formula  space group  case  theory  remark  surface formation energy [J m⁻²]
RbO2F2  C2/m  (1 0 0) slab, slab thickness = 6.7 Å  HSE06 hybrid DFT  doubtful: it includes the strain energy of another functional's geometry  0.0
TaB2  I41/amd  (100) surface, 9.5 Å film  HSE06 hybrid DFT  doubtful: it includes the strain energy of another functional's geometry  2.6